Calculated properties

DD-PBE0 run on H at an interstitial site in amorphous In-Mg oxide (In:Mg = 5:1 at. ratio), structure 4, 145 atoms per cell (remark: a learned potential made the glass; the activation energy is too high, to judge by measurements on In-Ga-Zn oxides) finished: long-range Em from the lowest-energy site in the +1 charge state = 1.10 eV
DFT-r2SCAN run on interstitial H in amorphous In2O3 (in cells of 150 atoms), 150-atom sample no. 1 (remark: a learned potential made the glass; the activation energy is too high, to judge by measurements on In-Ga-Zn oxides) finished: long-range Em from the lowest-energy site in the +1 charge state = 1.28 eV
HISS run on oxygen vacancy in amorphous indium–gallium oxide (In:Ga atomic ratio 1:1), structure 2, 180 atoms per cell (remark: a learned potential made the glass; not checked against measurements; corrected for the glass's own relaxation) finished: long-range Em from the lowest-energy site in the +2 charge state = 1.70 eV
DD-PBE0 run on interstitial H in amorphous In-Ga-Zn oxide (In:Ga:Zn = 2:2:1), 168-atom sample no. 8 (remark: a learned potential made the glass; the activation energy is too high, to judge by measurements) finished: long-range Em from the lowest-energy site in the +1 charge state = 1.07 eV
HISS run on hydrogen interstitial (H_i) in a-In-Ga-Zn-O with In:Ga:Zn = 2:1:3, structure 1, 162 atoms per cell (remark: a learned potential made the glass; the activation energy is too high, to judge by measurements) finished: long-range Em from the lowest-energy site in the +1 charge state = 1.42 eV
HSE06 (relaxed in HSE06) run on hydrogen interstitial in a-SnO₂, mean value over samples (remark: a learned potential made the glass; the activation energy is too high, to judge by measurements on In-Ga-Zn oxides) finished: long-range Em from the lowest-energy site in the +1 charge state = 1.32 eV
DFT-r2SCAN run on interstitial H in amorphous InGaZnO4 (cooled at 270 K/ps), mean over samples (remark: a learned potential made the glass; the activation energy is too high, to judge by measurements) finished: long-range Em from the lowest-energy site in the +1 charge state = 1.33 eV
DFT-HSE06 run on hydrogen interstitial (H_i) in a-In-Ga-Zn-O with In:Ga:Zn = 5:1:3, structure 4, 168 atoms per cell (remark: a learned potential made the glass; the activation energy is too high, to judge by measurements) finished: long-range Em from the lowest-energy site in the +1 charge state = 1.19 eV
DD-PBE0 run on H at an interstitial site in amorphous Sn-Zn oxide (Sn:Zn = 1:1 at. ratio), structure 2, 155 atoms per cell (remark: a learned potential made the glass; the activation energy is too high, to judge by measurements on In-Ga-Zn oxides) finished: long-range Em from the lowest-energy site in the +1 charge state = 1.19 eV